First-principles data

crystal & space group & system & method & result \\
\hline
rhombohedral Nb$_3$W$_5$ & R3m, rhombohedral & - & r²SCAN & magnetic moment 0.00 μB per atom \\
tetragonal Ag$_2$SiP$_2$ & I$\bar{4}$2d, tetragonal & neutral vacancy on the Ag sublattice (V$_{\mathrm{Ag}}$) & r²SCAN & change of the net moment by a vacancy 0.00 μB \\
tetragonal LiHgAsO$_4$ & I$\bar{4}$, tetragonal & - & HSE & calculated least direct gap 3.76 eV \\
B20 manganese monogermanide & - & (110) face & r²SCAN & surface energy 0.87 J/m² \\
tetragonal Pd$_8$Si & I4/mmm, tetragonal & - & r2SCAN+rVV10 & share of the equilibrium shape on {001} 2 % \\
orthorhombic Cs$_2$Te$_2$ & Pbam, orthorhombic & - & r²SCAN & magnetic moment 0.00 μB per atom \\
orthorhombic ZrTiIr & Pnma, orthorhombic & (013) face & r²SCAN & work function 3.90 eV \\
Ti2Ni3Ir3 & P4mm & - & r2SCAN+rVV10 & volume 12.9 Å³ per atom \\
monoclinic SrSiN$_2$ & P2$_1$/c, monoclinic & - & r²SCAN & shear modulus 39 GPa; Young's modulus 104 GPa \\
trigonal BiAlTeO$_6$ & P312, trigonal & (11$\bar{2}$2) face & r2SCAN+rVV10 & surface energy 1.20 J/m² \\
hexagonal Na$_2$AgP & P6$_3$/mmc, hexagonal & - & r²SCAN & volume 20.2 Å³ per atom \\
monoclinic Ca$_3$PdV$_4$(PO$_4$)$_8$ & C2/m, monoclinic & - & r2SCAN+U & shear modulus 59 GPa; Young's modulus 143 GPa \\